Calculated properties

| Formula | Symmetry | System | Theory | Remark | Result |
|---|---|---|---|---|---|
| non-crystalline Ga-Zn oxide of metal composition Ga:Zn = 2:1 | - | O atom (bonded to 3 Ga; 3.63 Å from the defect) at interstitial H (charge -1; as a hydroxyl; nearest metals Ga at 2.4 Å, Zn at 2.5 Å, Zn at 2.7 Å, Ga at 3.2 Å and Ga at 3.2 Å) | r2SCAN | not checked against measurements; a learned potential made the glass; metals trap two of the electrons; without the cell's charged background, about 0.2 eV higher per unit of positive charge; with the core hole its sign may differ | initial-state O 1s binding-energy shift (relative to its element's mean in the defect-free film) 0.48 eV; initial-state O 1s binding-energy shift (relative to the same atom without the defect) -0.11 eV |
| 4H-carborundum | #186 | Al substituting for C (Al_C), 4H, h-site C, charge +3, 2 unpaired electrons, Al off-site, interstitial-plus-vacancy-like, no free-carrier scattering, 1×10²⁰ cm⁻³ | HSE06 (partly with r²SCAN force constants) + T-matrix and Boltzmann transport | the same calculation in r2SCAN missed its lab check on dopants that give free carriers; the defect's scattering is probably a little low; leaves out scattering by the defect's spin or reorientation; from a small supercell, whose images affect the defect strongly | lattice thermal conductivity at 300 K (perpendicular to c) 178 W/(m K); lattice thermal conductivity at 300 K (along c) 140 W/(m K) |
| InGaZnO4 (amorphous, quench rate = 3 K/ps) | - | O atom (bonded to 2 Ga and 1 Zn; 3.85 Å from the defect) at interstitial H (charge -1; as a hydroxyl; nearest metals Ga at 2.4 Å, Zn at 2.4 Å, In at 2.5 Å, In at 2.8 Å and Ga at 3.3 Å) | HSE06 on r²SCAN geometries | such values missed their lab check; a learned potential made the glass; it may ionize in a larger cell; metals trap two of the electrons, and in HSE06 such forms are almost never as stable as charge +1; includes a lasting rearrangement of the glass; the sign means little, as η is near 1 | quadrupole coupling C_Q of ¹⁷O -5.55 MHz |
| amorphous mixed oxide of indium, gallium and zinc in the atomic proportions 3:2:1 | - | Ga atom (bonded to 5 O at 1.86 to 2.16 Å), quenched structure 8, no defects | HSE06 on r²SCAN geometries | such values missed their lab check; a learned potential made the glass | quadrupole coupling C_Q of ⁷¹Ga -18.4 MHz |
| α-quartz SiO2(0001) with 9.7 geminal silanols per nm² | - | B atom (bonded to 3 H, and to O of the surface) of intact adsorbed BH3, coverage 0.70 per nm² | PBEsol ΔSCF on r²SCAN+rVV10 geometries | not checked against measurements | core-level B 1s binding-energy shift (relative to B bonded to 3 H in gaseous BH3) -3.35 eV |
| amorphous mixed oxide of indium, gallium and zinc in the atomic proportions 10:1:1 | - | O atom (bonded to 4 In; 2.88 Å from the defect) at an O vacancy holding two H (charge +2; as one H on metal and a hydroxyl; the missing O was bonded to 2 In and 1 Ga; nearest metals Ga at 1.8 Å, In at 2.0 Å, In at 2.3 Å, In at 3.2 Å and In at 3.5 Å) | HSE06 on r²SCAN geometries | such values missed their lab check; a learned potential made the glass; the sign means little, as η is near 1 | quadrupole coupling C_Q of ¹⁷O 2.38 MHz |
| Pca2₁ HfO2 with 6.25% Lu on cation sites, compensated by vacancies on 1.56% of O sites | - | (111) film with εxx = εyy = -2% in the film plane, one Hf30Lu2O63 SQS supercell, homogeneous reversal, former spacer layers carrying the polarization afterwards and former polar layers acting as spacers | HSE06 on r²SCAN+rVV10 geometries | - | calculated band gap (at the transition state) 5.39 eV |
| reaction Si2H6* → SiH3SiH2* + H* on Si-terminated MnP-type RhSi(011) (axes b < a < c) precovered with 4.4 PF3 per nm² | - | supercell area of 1.58 nm² | harmonic transition-state theory on RPBE//rev-vdW-DF2 | an adsorbed state may be short-lived; the reactant is unbound in this method, so this means little | log10 of the forward rate constant in s⁻¹ (200 °C) 2.7; log10 of the forward rate constant in s⁻¹ (300 °C) 4.1; log10 of the forward rate constant in s⁻¹ (400 °C) 5.1 |
| hafnium zirconate | #7 | complex formed by Ti substituting for Hf and Al substituting for Hf (Ti_Hf–Al_Hf), polar orthorhombic phase, Hf and Zr in alternate (001) planes, charge -2, spin 1/2, about C1 symmetry, nucleus: Al with 6 O at 1.89 to 2.10 Å, part of the defect, 3.61 Å from the atom with the most spin | HSE06 | the isotropic part lacks core polarization | isotropic ²⁷Al hyperfine coupling a 0.39 MHz; axial ²⁷Al hyperfine coupling b (A∥ = a + 2b) 0.45 MHz |
| gaseous AlO2 | - | name: aluminium dioxide | binary-encounter-Bethe (BEB) theory on G0W0 levels//ωB97X-D3(BJ) | not checked against measurements | total electron-impact ionization cross section at 100 eV 6.21 Å²; total electron-impact ionization cross section at 200 eV 5.12 Å²; total electron-impact ionization cross section at 500 eV 3.10 Å²; total electron-impact ionization cross section at 1000 eV 1.90 Å² |
| H-terminated Si(100)-(2×1) with one H per dimer atom | - | reaction Si-H* + CoCp(CO)2 → Si-Co(CO)2* + CpH (ligand exchange on a hydrogen-ended surface), 1.18 nm² supercell | r²SCAN+rVV10 | - | length of the new Co-Si bond in the product 2.25 Å |
| a-In2O3 | - | O atom (bonded to 4 In; 2.87 Å from the defect) at an O vacancy holding two H (charge 0; as two H on metals; the missing O was bonded to 3 In; nearest metals In at 2.2 Å, In at 2.3 Å, In at 2.4 Å, In at 3.2 Å and In at 3.2 Å) | r2SCAN | not checked against measurements; a learned potential made the glass; with the core hole its sign may differ | initial-state O 1s binding-energy shift (relative to its element's mean in the defect-free film) 0.13 eV; initial-state O 1s binding-energy shift (relative to the same atom without the defect) -0.08 eV |
| amorphous In-Ga-Zn oxide (In:Ga:Zn = 2:1:3) | - | O atom (bonded to 1 In, 1 Ga and 1 Zn at 1.85 to 2.16 Å), defect-free, quenched sample 5 | r2SCAN | such values missed their lab check; a learned potential made the glass | quadrupole coupling C_Q of ¹⁷O 5.08 MHz; field-gradient asymmetry η 0.45 |
| gaseous Ge(NHMe)(NEtMe) | - | name: (ethylmethylamido)(methylamido)germanium | CCSD(T)//ωB97X-D3(BJ) | not checked against measurements; the ion is at best metastable | adiabatic electron affinity -0.17 eV; anion vertical detachment energy 0.37 eV |
| CO2* → CO* + O* on Rh(100) | - | - | RPBE//rev-vdW-DF2 | not checked against measurements | reaction energy (each species adsorbed separately) -0.76 eV |
| H/Ge(111) at a coverage of one H on every top-layer Ge atom | - | etch step (*Ge)SiH2F + HF(g) → *GeH + SiH2F2(g) (HF breaking the last Si-Ge back bond), cell area 1.25 nm² | transition-state theory on rev-vdW-DF2//r²SCAN+rVV10 | r2SCAN+rVV10 missed its lab check on barriers | log10 of the rate of crossing the barrier in s⁻¹ (from the gas at 1 Torr, per free site, 25 °C) -13.3; log10 of the rate of crossing the barrier in s⁻¹ (from the gas at 1 Torr, per free site, 250 °C) -6.6; log10 of the rate of crossing the barrier in s⁻¹ (from the gas at 1 Torr, per free site, 600 °C) -2.9; log10 of the rate constant of crossing the barrier in s⁻¹ (from the adsorbed state, 25 °C) -7.8; log10 of the rate constant of crossing the barrier in s⁻¹ (from the adsorbed state, 250 °C) 0.5 |
| monoclinic zirconium oxide | - | complex formed by F substituting for O and Al substituting for Zr (F_O–Al_Zr), charge +1, spin 1/2, on the O site with 3 Zr at a mean 2.09 Å, about C1 symmetry, nucleus: O with 1 Al at 1.98 Å and 3 Zr at 2.15 to 2.34 Å, 2.68 Å from the atom with the most spin | r²SCAN on HSE06 geometries | a lower, rearranged state exists | quadrupole coupling eQVzz/h of ¹⁷O 1.09 MHz; net spin on the atom (in its Voronoi cell) 0.028 electrons |
| amorphous mixed oxide of indium, gallium and zinc in the atomic proportions 4:1:1 | - | O atom (bonded to 3 In and 1 Zn; 3.00 Å from the defect) at an O vacancy (charge 0; the missing O was bonded to 3 In and 2 Zn; nearest metals In at 1.5 Å, In at 2.3 Å, In at 2.4 Å, Zn at 2.4 Å and Zn at 2.5 Å) | HSE06 on r²SCAN geometries | such values missed their lab check; a learned potential made the glass | quadrupole coupling C_Q of ¹⁷O -1.87 MHz |
| bare monoclinic HfO2(001) | - | surface Hf atom (bonded to 4 O, and to N of the adsorbate; 0.8 Å below the adsorbate-free surface's top heavy atom) beside intact adsorbed HfCp(NMe2)3, coverage 0.95 per nm² | r²SCAN ΔSCF on r²SCAN+rVV10 geometries | its lab check passed, but had no case like this; the surface is metastable, as it has a lower form; partly dissociated, with a bond stretched by over 18%; a bond of the surface opens; less sure, as electrons probably drifted into a level that the hole pulls down; less sure for a transition metal in a compound | core-level Hf 4f7/2 binding-energy shift (relative to the substrate's own line) -0.14 eV; final-state (screening) part of the Hf 4f7/2 shift (relative to the substrate's own line) 0.04 eV |
| cubic Sc2O3 | Ia-3 | N on O's site, charge +4, C1 symmetry | r2SCAN | - | mean distance from N to 2 O neighbours (for the defect's N) 1.363 Å; net spin moment 1 μB |
| the reaction HCOOH* → HCO* + OH* on Ru(0001) precovered with 5.9 CO per nm² | - | 1.02 nm² cell | rev-vdW-DF2 | - | C-O distance in the transition state (breaking bond) 1.82 Å; magnitude of the transition state's imaginary frequency (rigid slab) 264 cm-1; net Bader charge on the adsorbate in the transition state -0.65 e; zero-point correction to the forward barrier -0.08 eV |
| tetragonal SrTiO3(001) (SrO termination), clean at the outset, carrying 9.9 adsorbed HF per nm² | - | reaction HF(g) → HF(surface, split or whole), 1.21 nm² supercell | r²SCAN+rVV10 | not checked against measurements; a rebuilt layer, which a real surface needn't reach | mean reaction energy (from zero up to this coverage) -1.79 eV; mean reaction energy (from 7.4 per nm² up to this coverage) -1.49 eV |
| Si3H8 on silicon-terminated tetragonal MoSi2(112) with a pre-existing N(CH3)2 coverage of 4.0 per nm² | - | supercell area of 1.24 nm² | rev-vdW-DF2 | - | longest Si-H bond length within the adsorbate 1.50 Å; Si-Si bond length within the adsorbate 2.35 Å |
| W(110) (clean surface) | - | surface W atom (bonded to H and 10 W, and to Si of the adsorbate; level with the adsorbate-free surface's top heavy atom; one of 2 alike) beside intact adsorbed SiH2Cl2, θ = 0.88 nm⁻² | r²SCAN+rVV10 | at best metastable, as a reacted form is lower | bond length W-H 1.82 Å; shortest bond length W-W 2.72 Å; longest bond length W-W 3.22 Å; bond length W-Si (to the adsorbate) 2.50 Å |
| Ni3Si | Pm-3m | Sc migration by the vacancy mechanism, starting from Sc on Ni's site and a vacancy of Ni, whose lowest pair has Sc moved to Si's site | PBEsol on r²SCAN geometries | not checked against measurements; an upper bound; activation energies built on it missed their lab check | migration barrier (in all three dimensions) 1.43 eV; top of the highest hop in which the guest moves (above the lowest guest-vacancy pair) 0.10 eV |
| the reaction Ru(tmm)(CO)3* → Ru(CO)3* + tmm* on Al-terminated RuAl(100) precovered with 3.1 CH3CH(CH2)CH3 per nm² | - | 1.61 nm² cell, tmm: trimethylenemethane | RPBE//rev-vdW-DF2 | only an estimate, as no saddle converged; the reactant is unbound in this method, so this means little | activation barrier from the adsorbed reactant 3.07 eV |
| aqueous cleavage of the Si-Br bond of Si(SiH3)3-Br (a cluster model of silicon after a halogen's etch) by HO2⁻ (keeping its O-O bond) | - | microsolvated by 3 extra waters, 1 mol/L etchant, associative route | PBE0-D3(BJ)/SMD//B3LYP-D4 | this method missed its lab check; the change with temperature is unreliable; rough, as its top isn't a saddle | log10 of the Eyring rate per bond in s⁻¹ (80 °C, 1 mol/L of etchant) 7.8 |
| wurtzite aluminium nitride | - | Na substituting for Al (Na_Al) | HSE06 | the host's gap may be too narrow | transition level above valence band (+1/0) 0.89 eV; transition level below conduction band (+1/0) 4.70 eV; transition level above valence band (0/-1) 1.35 eV; transition level below conduction band (0/-1) 4.25 eV |
| unmodified gold (111) | - | ordered monolayer of the carboxylic acid C7H6O2 (R-COOH → RCOO* + ½ H2, R = phenyl), molecular coverage 4.58 nm⁻², 2 per periodic cell | BEEF-vdW on rev-vdW-DF2 geometries | not checked against measurements; without the herringbone reconstruction | reaction energy per molecule (from the uncoated surface and the gas, negative if favourable) 0.23 eV; work function of the uncoated surface 5.38 eV |
| 3C-gallium monophosphide | - | Ga-on-P antisite defect (Ga_P), charge -1, spin 1/2, about Cs symmetry, nucleus: Ga with 1 Ga at 2.36 Å and 3 P at 2.36 to 2.40 Å, 2.36 Å from the atom with the most spin, mean of 2 alike | r²SCAN on HSE06 geometries | the isotropic part lacks core polarization; in a test radical the isotropic part was over 25% off the all-electron value | isotropic ⁶⁹Ga hyperfine coupling a 73.5 MHz; axial ⁶⁹Ga hyperfine coupling b (A∥ = a + 2b) 10.7 MHz |
| amorphous mixed oxide of indium, gallium and zinc in the atomic proportions 5:1:6 | - | O atom (neighbours Zn at 1.87 Å (which has 4 O), In at 2.04 Å (5 O), In at 2.16 Å (6 O); 2.88 Å from the defect) at an O vacancy holding one H (charge -1; as H on metal; the missing O was bonded to 3 In and 1 Ga; nearest metals In at 2.2 Å, In at 2.6 Å, Ga at 2.7 Å, In at 2.8 Å and In at 3.3 Å) | HSE06 on r²SCAN geometries | such values missed their lab check; a learned potential made the glass; it may ionize in a larger cell; metals trap two of the electrons, and in HSE06 such forms are almost never as stable as charge +1; the sign means little, as η is near 1 | quadrupole coupling C_Q of ¹⁷O 3.57 MHz; field-gradient asymmetry η 0.96 |
| splitting of adsorbed IrO(hexafluoroacetylacetonate) into Ir(hexafluoroacetylacetonate)* and O* on Ir(100) | - | hfac: hexafluoroacetylacetonate | harmonic transition-state theory on RPBE//rev-vdW-DF2 | the barrier may be far too high, as the path may not begin at the reactant's lowest pose | log10 of the forward rate constant in s⁻¹ (200 °C) 3.9; log10 of the forward rate constant in s⁻¹ (300 °C) 5.4; log10 of the forward rate constant in s⁻¹ (400 °C) 6.5; log10 of the backward rate constant in s⁻¹ (300 °C, per site at unit coverages) 5.6 |